DFT results

According to r²SCAN, against HSE06's band edges, F on O's site in H-type La2Si2O7 (P-1) has a deepest-level depth for F of 1.89 eV and an acceptor ionization energy of 4.95 eV.